- polar Pca2₁ Hf0.5Zr0.5O2 containing Sc on 6.25% of cation sites together with compensating O-site vacancies on 1.56% of O sites, (001) film at -3% biaxial strain, one quasi-random Hf15Zr15Sc2O63 cell, uniform polarization reversal with the polar and spacer layers swapping roles: r²SCAN (remark: not checked against measurements) ferroelectric switching barrier 59.6 meV per formula unit, total energy change on polarization reversal with the dopant configuration frozen 20.8 meV per formula unit, spontaneous polarization Ps (half the switched charge along c) 57.4 μC/cm²
- wurtzite AlN with Be on 8.33% of the cation sites and O on 8.33% of the anion sites, stress-free, one quasi-random Al44Be4N44O4 cell, lowest unconstrained path found for polarization reversal in 48 formula units: r2SCAN+rVV10 (remark: not checked against measurements) ferroelectric switching barrier 82.7 meV per formula unit
- polar Pca2₁ ZrO2 containing Ba on 3.12% of cation sites together with compensating O-site vacancies on 1.56% of O sites, (111) film at 0% biaxial strain, one quasi-random Zr31BaO63 cell, uniform polarization reversal with oxygen crossing the cation planes, through Pbcm: PBEsol (remark: not checked against measurements) ferroelectric switching barrier 129.7 meV per formula unit, total energy change on polarization reversal with the dopant configuration frozen -0.1 meV per formula unit, spontaneous polarization Ps (half the switched charge along c) 63.5 μC/cm²
- polar Pca2₁ Hf0.5Zr0.5O2 containing Gd on 6.25% of cation sites together with compensating O-site vacancies on 1.56% of O sites, (111) film at -1% biaxial strain, one quasi-random Hf15Zr15Gd2O63 cell, lowest unconstrained path found for polarization reversal in 32 formula units: HSE06 on r2SCAN+rVV10 geometries (remark: not checked against measurements) ferroelectric switching barrier 39.7 meV per formula unit
- Al-doped polar orthorhombic HfO2 (Pca2₁) with Al on 12.5% of cation sites, compensating vacancies on 3.12% of O sites, and the dopants filling adjacent cation planes normal to b in turn, stress-free, Hf28Al4O62 cell, uniform polarization reversal with the polar and spacer layers swapping roles: r²SCAN (remark: not checked against measurements; includes an atom's hop to another site; another path to the same state is lower) ferroelectric switching barrier 63.6 meV per formula unit
- wz-Ga0.75Sc0.25N with a cation-site La concentration of 2.08%, stress-free, one quasi-random Ga35Sc12LaN48 cell, lowest unconstrained path found for polarization reversal in 48 formula units: r2SCAN+rVV10 (remark: not checked against measurements) ferroelectric switching barrier 96.2 meV per formula unit
- charge-compensated Y/Ge co-doped polar orthorhombic ZrO2 (Pca2_1) with Y on 6.25% and Ge on 3.12% of cation sites and vacancies on 1.56% of O sites, stress-free, one quasi-random Zr29Y2GeO63 cell, lowest unconstrained path found for polarization reversal in 32 formula units: LDA (remark: not checked against measurements) ferroelectric switching barrier 27.4 meV per formula unit
- Ti-doped polar orthorhombic ZrO2 (Pca2₁) with Ti on 6.25% of cation sites, (001) film at +2% biaxial strain, one quasi-random Zr30Ti2O64 cell, uniform polarization reversal with oxygen crossing the cation planes, through Pbcm: LDA (remark: not checked against measurements) ferroelectric switching barrier 123.0 meV per formula unit, total energy change on polarization reversal with the dopant configuration frozen 0.2 meV per formula unit, spontaneous polarization Ps (half the switched charge along c) 71.1 μC/cm²
- charge-compensated Al/Ga co-doped polar orthorhombic ZrO2 (Pca2_1) with Al on 6.25% and Ga on 6.25% of cation sites and vacancies on 3.12% of O sites, stress-free, one quasi-random Zr28Al2Ga2O62 cell, lowest unconstrained path found for polarization reversal in 32 formula units: r2SCAN+rVV10 (remark: not checked against measurements; the polar phase is strongly distorted; the saddle is unconfirmed) ferroelectric switching barrier 59.6 meV per formula unit
- wz-ZnO with a cation-site Mg concentration of 50%, (0001) film at -3% biaxial strain, one quasi-random Zn24Mg24O48 cell, uniform polarization reversal through the layered hexagonal structure: PBEsol (remark: not checked against measurements) ferroelectric switching barrier 342.1 meV per formula unit, total energy change on polarization reversal with the dopant configuration frozen -0.1 meV per formula unit
- polar Pca2₁ ZrO2 containing Gd on 6.25% of cation sites together with compensating O-site vacancies on 1.56% of O sites, (001) film at 0% biaxial strain, one quasi-random Zr30Gd2O63 cell, uniform polarization reversal with the polar and spacer layers swapping roles: r²SCAN (remark: not checked against measurements) ferroelectric switching barrier 22.8 meV per formula unit, total energy change on polarization reversal with the dopant configuration frozen 5.2 meV per formula unit, spontaneous polarization Ps (half the switched charge along c) 45.4 μC/cm²
- wurtzite Al0.75Sc0.25N with B on 8.33% of the cation sites, (0001) film at +2% biaxial strain, one quasi-random Al32Sc12B4N48 cell, lowest unconstrained path found for polarization reversal in 48 formula units: LDA (remark: not checked against measurements) ferroelectric switching barrier 38.4 meV per formula unit
- wurtzite ZnO with Cd on 16.7% of the cation sites, stress-free, one quasi-random Zn40Cd8O48 cell, lowest unconstrained path found for polarization reversal in 48 formula units: HSE06 on r2SCAN+rVV10 geometries (remark: not checked against measurements) ferroelectric switching barrier 50.5 meV per formula unit
- wz-AlN with a cation-site Yb concentration of 4.17%, stress-free, one quasi-random Al46Yb2N48 cell, lowest unconstrained path found for polarization reversal in 48 formula units: LDA (remark: not checked against measurements) ferroelectric switching barrier 86.9 meV per formula unit
- polar Pca2₁ HfO2 containing Sc on 6.25% of cation sites together with compensating O-site vacancies on 1.56% of O sites, stress-free, one quasi-random Hf30Sc2O63 cell, uniform polarization reversal with oxygen crossing the cation planes, through Pbcm: r2SCAN+rVV10 (remark: not checked against measurements) ferroelectric switching barrier 166.3 meV per formula unit, total energy change on polarization reversal with the dopant configuration frozen 1.8 meV per formula unit, spontaneous polarization Ps (half the switched charge along c) 67.5 μC/cm²
- polar Pca2₁ HfO2 containing Mg on 6.25% of cation sites together with compensating O-site vacancies on 3.12% of O sites, stress-free, one quasi-random Hf30Mg2O62 cell, uniform polarization reversal with oxygen crossing the cation planes, through Pbcm: r2SCAN+rVV10 (remark: not checked against measurements) ferroelectric switching barrier 168.2 meV per formula unit, total energy change on polarization reversal with the dopant configuration frozen 18.8 meV per formula unit, spontaneous polarization Ps (half the switched charge along c) 69.4 μC/cm²